First-principles data

Crystal	Case	Theory	Remark	Valence band maximum of the slab's upper half relative to vacuum [eV]	LUMO energy of the top half of the slab with respect to the vacuum level [eV]
initially unpassivated, dimerized germanium (100) in the buckled p(2×2) structure, after adsorbing 9.4 iodine atoms per nm²	in-plane supercell area: 1.28 nm2	r2SCAN+rVV10	a rebuilt layer, which a real surface needn't reach; this method missed its lab check on level shifts	-6.08	-4.99